Calculated properties

formula & theory & remark & adsorption energy at the base of the step, with respect to an isolated atom (negative means binding) [eV] \\
\hline
isolated Hf adatom at a close-packed step edge of Ag(100) & RPBE & the same calculation in r2SCAN+rVV10 missed its lab check on metal adatoms; the adatom is metastable, as it's lower once it enters or rearranges the surface & -3.351 \\
isolated Mg adatom at the A-type step (square microfacet) of Ru(0001) & r2SCAN+rVV10 & this method missed its lab check on metal adatoms; the slab's magnetism may be an artefact & -3.399 \\
isolated Mo adatom at a close-packed step edge of Al(100) & r2SCAN+rVV10 & this method missed its lab check on metal adatoms; a lower site may have been missed; the adatom is metastable, as it's lower once it enters or rearranges the surface; functionals disagree on its spin & -3.886 \\
isolated Nb adatom at the A-type step (square microfacet) of Ir(111) & RPBE & the same calculation in r2SCAN+rVV10 missed its lab check on metal adatoms & -7.955 \\
single Ta atom adsorbed at the B step edge (triangular microfacet) of Pt(111) & RPBE & the same calculation in r2SCAN+rVV10 missed its lab check on metal adatoms; the adatom is metastable, as it's lower once it enters or rearranges the surface; the program warned about an electronic state & -8.472 \\
single Co atom adsorbed at the B step edge (triangular microfacet) of Zr(0001) & RPBE & the same calculation in r2SCAN+rVV10 missed its lab check on metal adatoms; the program warned about an electronic state; functionals disagree on its spin; the slab's magnetism may be an artefact & -4.630 \\
isolated Nb adatom at a close-packed step edge of W(110) & r2SCAN+rVV10 & this method missed its lab check on metal adatoms; the slab's magnetism may be an artefact & -7.163 \\
isolated Nb adatom at a close-packed step edge of Cu(100) & PBEsol & the same calculation in r2SCAN+rVV10 missed its lab check on metal adatoms; the adatom is metastable, as it's lower once it enters or rearranges the surface; functionals disagree on its spin & -5.241 \\
isolated In adatom at the A-type step (square microfacet) of Re(0001) & r2SCAN+rVV10 & this method missed its lab check on metal adatoms & -4.038 \\
a single Co adatom at an A step (with a square microfacet) of Pd(111) & RPBE & the same calculation in r2SCAN+rVV10 missed its lab check on metal adatoms; the adatom is metastable, as it's lower once it enters or rearranges the surface; the slab's magnetism may be an artefact & -3.812 \\
a single Mo adatom at a B step (with a triangular microfacet) of Ti(0001) & PBEsol & the same calculation in r2SCAN+rVV10 missed its lab check on metal adatoms; the adatom is metastable, as it's lower once it enters or rearranges the surface; the program warned about an electronic state & -6.607 \\
single Ti atom adsorbed at the B step edge (triangular microfacet) of Rh(111) & PBEsol & the same calculation in r2SCAN+rVV10 missed its lab check on metal adatoms & -7.659 \\
single In atom adsorbed at the B step edge (triangular microfacet) of Zn(0001) & r2SCAN+rVV10 & this method missed its lab check on metal adatoms & -2.675 \\